Computed values

| Crystal | System | Theory | Remark | Result |
|---|---|---|---|---|
| amorphous multicomponent oxide with In, Ga and Zn cations in a mole ratio of 1:2:1 | O atom (bonded to 2 Ga and 1 Zn; 3.43 Å from the defect) at an O vacancy (charge 0; the missing O was bonded to 1 In and 3 Ga; nearest metals Ga at 1.4 Å, In at 2.0 Å, Ga at 2.3 Å, Ga at 2.6 Å and Ga at 3.5 Å) | DFT-r2SCAN | such values missed their lab check; a learned potential made the glass | quadrupole coupling C_Q of ¹⁷O 4.69 MHz; field-gradient asymmetry η 0.84 |
| amorphous oxide of In and Ga in the atomic ratio 2:1 | O atom (bonded to 2 In and 1 Ga; to 3 In and 1 Ga without the defect; 3.56 Å from the defect) at interstitial H (charge -1; as a hydroxyl; nearest metals Ga at 2.4 Å, In at 2.5 Å, In at 2.6 Å, In at 2.6 Å and In at 2.9 Å) | HSE06 on r2SCAN geometries | such values missed their lab check; a learned potential made the glass; it may ionize in a larger cell; metals trap two of the electrons, and in HSE06 such forms are almost never as stable as charge +1 | quadrupole coupling C_Q of ¹⁷O 4.47 MHz |
| amorphous multicomponent oxide with In, Ga and Zn cations in a mole ratio of 3:1:1 | O atom (bonded to 1 In, 1 Ga and 2 Zn; 3.27 Å from the defect) at an O vacancy with one H 2.2 Å away (charge -1; as H on metal; the missing O was bonded to 2 In and 1 Zn; the metals nearest to the vacant site are In at 1.6 Å, Zn at 1.7 Å, In at 2.4 Å, Ga at 3.3 Å and In at 3.5 Å) | HSE06 on r2SCAN geometries | such values missed their lab check; a learned potential made the glass; it may ionize in a larger cell; metals trap two of the electrons, and in HSE06 such forms are almost never as stable as charge +1 | quadrupole coupling C_Q of ¹⁷O -1.83 MHz |
| amorphous In-Ga oxide (In:Ga = 1:1) | O atom (bonded to 1 In and 2 Ga; 2.64 Å from the defect) at an O vacancy with one H 2.6 Å away (charge -1; as H on metal; the missing O was bonded to 2 In and 1 Ga; the metals nearest to the vacant site are Ga at 1.6 Å, In at 1.9 Å, In at 2.0 Å, Ga at 3.6 Å and In at 3.7 Å) | HSE06 on r2SCAN geometries | such values missed their lab check; a learned potential made the glass; metals trap two of the electrons, and in HSE06 such forms are almost never as stable as charge +1 | quadrupole coupling C_Q of ¹⁷O 3.37 MHz |
| amorphous In-Ga oxide (In:Ga = 1:2) | O atom (bonded to 3 Ga; 3.46 Å from the defect) at interstitial H (charge +1; as a hydroxyl; nearest metals Ga at 2.3 Å, In at 2.7 Å, Ga at 3.1 Å, In at 3.3 Å and Ga at 3.3 Å) | LAK on r2SCAN geometries | such values missed their lab check; a learned potential made the glass | quadrupole coupling C_Q of ¹⁷O 4.96 MHz |
| amorphous multicomponent oxide with In, Ga and Zn cations in a mole ratio of 2:3:1 | O atom (bonded to 1 In and 2 Ga; 3.95 Å from the defect) at interstitial H (charge -1; as H on metal; nearest metals In at 1.8 Å, Zn at 1.9 Å, Ga at 2.3 Å, In at 2.6 Å and In at 3.5 Å) | LAK on r2SCAN geometries | such values missed their lab check; a learned potential made the glass; usually not the lowest form at this charge; includes a lasting rearrangement of the glass | quadrupole coupling C_Q of ¹⁷O 3.19 MHz |
| amorphous Ga-Zn oxide (Ga:Zn = 1:2) | O atom (bonded to 2 Ga and 1 Zn; 2.77 Å from the defect) at an O vacancy (charge 0; the missing O was bonded to 1 Ga and 3 Zn; nearest metals Zn at 1.4 Å, Ga at 1.7 Å, Zn at 2.5 Å, Zn at 2.7 Å and Zn at 2.8 Å) | LAK on r2SCAN geometries | such values missed their lab check; a learned potential made the glass | quadrupole coupling C_Q of ¹⁷O 3.73 MHz |
| amorphous oxide of In and Zn in the atomic ratio 1:5 | O atom (bonded to 1 In and 3 Zn; 3.83 Å from the defect) at interstitial H (charge +1; as a hydroxyl; nearest metals Zn at 2.4 Å, Zn at 2.4 Å, Zn at 2.5 Å, Zn at 2.6 Å and Zn at 2.7 Å) | LAK on r2SCAN geometries | such values missed their lab check; a learned potential made the glass; includes a lasting rearrangement of the glass; the sign means little, as η is near 1 | quadrupole coupling C_Q of ¹⁷O -2.72 MHz |
| amorphous In-Zn oxide (In:Zn = 1:2) | O atom (bonded to 2 In and 1 Zn at 1.97 to 2.12 Å), defect-free, quenched sample 7 | LAK on r2SCAN geometries | such values missed their lab check; a learned potential made the glass | quadrupole coupling C_Q of ¹⁷O 4.28 MHz |
| amorphous oxide of In and Ga in the atomic ratio 3:1 | O atom (bonded to 1 In and 2 Ga; 3.29 Å from the defect) at an O vacancy holding one H (charge +1; as H on metal; the missing O was bonded to 3 In and 1 Ga; nearest metals In at 2.0 Å, In at 2.4 Å, Ga at 2.5 Å, In at 2.6 Å and In at 2.8 Å) | LAK on r2SCAN geometries | such values missed their lab check; a learned potential made the glass; includes a lasting rearrangement of the glass | quadrupole coupling C_Q of ¹⁷O 5.43 MHz |
| amorphous oxide of Ga and Zn in the atomic ratio 5:1 | O atom (bonded to 3 Ga; 3.07 Å from the defect) at an O vacancy with one H 3.9 Å away (charge +1; as H on metal; the missing O was bonded to 3 Ga; the metals nearest to the vacant site are Ga at 1.8 Å, Ga at 2.1 Å, Ga at 2.4 Å, Ga at 2.9 Å and Ga at 3.2 Å) | LAK on r2SCAN geometries | such values missed their lab check; a learned potential made the glass | quadrupole coupling C_Q of ¹⁷O 5.71 MHz |
| amorphous multicomponent oxide with In, Ga and Zn cations in a mole ratio of 1:4:1 | O atom (bonded to 3 Ga; 3.00 Å from the defect) at an O vacancy (charge +2; the missing O was bonded to 2 In and 1 Ga; nearest metals In at 2.3 Å, Ga at 2.7 Å, In at 2.8 Å, Ga at 3.1 Å and Ga at 3.3 Å) | HSE06 on r2SCAN geometries | such values missed their lab check; a learned potential made the glass | quadrupole coupling C_Q of ¹⁷O 6.32 MHz |
| amorphous multicomponent oxide with In, Ga and Zn cations in a mole ratio of 2:1:3 | O atom (bonded to 1 In and 2 Ga; 3.46 Å from the defect) at an O vacancy (charge +2; the missing O was bonded to 2 In and 1 Zn; nearest metals In at 2.3 Å, In at 2.5 Å, Zn at 2.8 Å, Ga at 2.9 Å and Ga at 3.0 Å) | LAK on r2SCAN geometries | such values missed their lab check; a learned potential made the glass | quadrupole coupling C_Q of ¹⁷O 4.47 MHz |
| amorphous multicomponent oxide with In, Ga and Zn cations in a mole ratio of 4:1:1 | O atom (bonded to 3 In and 2 Zn; 2.73 Å from the defect) at interstitial H (charge -1; as H on metal; nearest metals Ga at 1.6 Å, In at 2.0 Å, In at 3.1 Å, In at 3.3 Å and In at 3.4 Å) | DFT-r2SCAN | such values missed their lab check; a learned potential made the glass; usually not the lowest form at this charge; includes a lasting rearrangement of the glass | quadrupole coupling C_Q of ¹⁷O -2.46 MHz; field-gradient asymmetry η 0.69 |
| amorphous oxide of In and Zn in the atomic ratio 5:1 | O atom (bonded to 4 In; 3.61 Å from the defect) at an O vacancy holding two H (charge +2; as one H on metal and a hydroxyl; the missing O was bonded to 2 In and 1 Zn; nearest metals Zn at 1.9 Å, In at 2.3 Å, In at 2.5 Å, Zn at 2.7 Å and In at 3.4 Å) | LAK on r2SCAN geometries | such values missed their lab check; a learned potential made the glass | quadrupole coupling C_Q of ¹⁷O -2.79 MHz |
| amorphous multicomponent oxide with In, Ga and Zn cations in a mole ratio of 2:1:1 | O atom (bonded to 3 In and 1 Zn; 2.61 Å from the defect) at interstitial H (charge -1; as H on metal; nearest metals In at 1.8 Å, Ga at 1.9 Å, Ga at 2.7 Å, Ga at 3.2 Å and In at 3.2 Å) | DFT-r2SCAN | such values missed their lab check; a learned potential made the glass; the structure isn't a minimum in HSE06; usually not the lowest form at this charge; includes a lasting rearrangement of the glass | quadrupole coupling C_Q of ¹⁷O 2.34 MHz; field-gradient asymmetry η 0.47 |
| amorphous oxide of Ga and Zn in the atomic ratio 1:5 | O atom (bonded to 4 Zn; 2.57 Å from the defect) at an O vacancy holding two H (charge +2; as one H on metal and a hydroxyl; the missing O was bonded to 4 Zn; nearest metals Zn at 1.9 Å, Zn at 1.9 Å, Zn at 2.3 Å, Zn at 2.9 Å and Zn at 3.1 Å) | LAK on r2SCAN geometries | such values missed their lab check; a learned potential made the glass | quadrupole coupling C_Q of ¹⁷O 2.69 MHz |
| a-InGaZnO4 at a low density of 5.53 g/cm³ | O atom (bonded to 2 In and 1 Zn; 3.16 Å from the defect) at an O vacancy holding one H (charge -1; as H on metal; the missing O was bonded to 3 In and 1 Zn; nearest metals Zn at 2.1 Å, In at 2.3 Å, In at 2.5 Å, In at 2.5 Å and In at 2.8 Å) | LAK on r2SCAN geometries | such values missed their lab check; a learned potential made the glass; it may ionize in a larger cell; metals trap two of the electrons, and in HSE06 such forms are almost never as stable as charge +1 | quadrupole coupling C_Q of ¹⁷O 4.59 MHz |
| amorphous oxide of In and Zn in the atomic ratio 2:1 | O atom (neighbours In at 2.07 Å (which has 6 O), In at 2.17 Å (6 O), In at 2.18 Å (5 O), In at 2.30 Å (5 O); 3.93 Å from the defect) at an O vacancy holding one H (charge -1; as H on metal; the missing O was bonded to 4 In; nearest metals In at 2.0 Å, In at 2.2 Å, In at 2.3 Å, In at 2.6 Å and Zn at 3.5 Å) | DFT-r2SCAN | such values missed their lab check; a learned potential made the glass; it may ionize in a larger cell; metals trap two of the electrons, and in HSE06 such forms are almost never as stable as charge +1 | quadrupole coupling C_Q of ¹⁷O -2.23 MHz; field-gradient asymmetry η 0.54 |
| amorphous Ga2O3 | O atom (bonded to 3 Ga; 3.39 Å from the defect) at interstitial H (charge -1; as a hydroxyl; nearest metals Ga at 2.4 Å, Ga at 2.6 Å, Ga at 2.8 Å, Ga at 2.8 Å and Ga at 2.9 Å) | HSE06 on r2SCAN geometries | such values missed their lab check; a learned potential made the glass; metals trap two of the electrons | quadrupole coupling C_Q of ¹⁷O 6.01 MHz |
| amorphous oxide of Ga and Zn in the atomic ratio 1:1 | O atom (bonded to 2 Ga and 2 Zn; to 1 Ga and 2 Zn without the defect; 3.10 Å from the defect) at interstitial H (charge -1; as H on metal; nearest metals Zn at 1.7 Å, Zn at 1.7 Å, Ga at 3.1 Å, Ga at 3.2 Å and Ga at 3.4 Å) | LAK on r2SCAN geometries | such values missed their lab check; a learned potential made the glass; usually not the lowest form at this charge | quadrupole coupling C_Q of ¹⁷O -2.70 MHz |
| amorphous multicomponent oxide with In, Ga and Zn cations in a mole ratio of 3:2:1 | O atom (bonded to 3 In and 1 Ga at 1.87 to 2.29 Å), defect-free, quenched sample 3 | r2SCAN with semicore states | such values missed their lab check; a learned potential made the glass | quadrupole coupling C_Q of ¹⁷O 2.48 MHz |
| amorphous multicomponent oxide with In, Ga and Zn cations in a mole ratio of 1:3:6 | O atom (bonded to 4 Zn; 3.69 Å from the defect) at an O vacancy (charge 0; the missing O was bonded to 1 Ga and 3 Zn; nearest metals Zn at 1.5 Å, Ga at 1.6 Å, Zn at 2.0 Å, Zn at 2.7 Å and Zn at 3.5 Å) | HSE06 on r2SCAN geometries | such values missed their lab check; a learned potential made the glass | quadrupole coupling C_Q of ¹⁷O 2.12 MHz |
| amorphous multicomponent oxide with In, Ga and Zn cations in a mole ratio of 1:1:2 | O atom (bonded to 2 Ga and 2 Zn at 1.96 to 2.07 Å), defect-free, quenched sample 7 | r2SCAN with semicore states | such values missed their lab check; a learned potential made the glass | quadrupole coupling C_Q of ¹⁷O 3.40 MHz |
| amorphous multicomponent oxide with In, Ga and Zn cations in a mole ratio of 5:1:6 | O atom (bonded to 1 In, 1 Ga and 1 Zn; 2.91 Å from the defect) at an O vacancy holding one H (charge -1; as H on metal; the missing O was bonded to 4 Zn; nearest metals Zn at 1.8 Å, Zn at 1.9 Å, Zn at 2.1 Å, Zn at 2.1 Å and Ga at 3.5 Å) | DFT-r2SCAN | such values missed their lab check; a learned potential made the glass; it may ionize in a larger cell; metals trap two of the electrons, and in HSE06 such forms are almost never as stable as charge +1 | quadrupole coupling C_Q of ¹⁷O 5.54 MHz; field-gradient asymmetry η 0.18 |
| amorphous oxide of In and Ga in the atomic ratio 1:5 | O atom (bonded to 1 In and 2 Ga at 1.83 to 2.10 Å), defect-free, quenched sample 5 | r2SCAN with semicore states | such values missed their lab check; a learned potential made the glass | quadrupole coupling C_Q of ¹⁷O 5.11 MHz |
| amorphous multicomponent oxide with In, Ga and Zn cations in a mole ratio of 10:1:1 | O atom (bonded to 3 In and 1 Zn; 2.66 Å from the defect) at interstitial H (charge -1; as a hydroxyl; nearest metals In at 2.4 Å, In at 2.7 Å, In at 2.8 Å, Ga at 2.9 Å and In at 3.4 Å) | LAK on r2SCAN geometries | such values missed their lab check; a learned potential made the glass; the structure isn't a minimum in HSE06; it may ionize in a larger cell; metals trap two of the electrons, and in HSE06 such forms are almost never as stable as charge +1; includes a lasting rearrangement of the glass | quadrupole coupling C_Q of ¹⁷O -2.06 MHz |
| amorphous In-Zn oxide (In:Zn = 1:1) | O atom (bonded to 3 In and 1 Zn at 2.00 to 2.64 Å), defect-free, quenched sample 6 | LAK on r2SCAN geometries | such values missed their lab check; a learned potential made the glass | quadrupole coupling C_Q of ¹⁷O 1.40 MHz |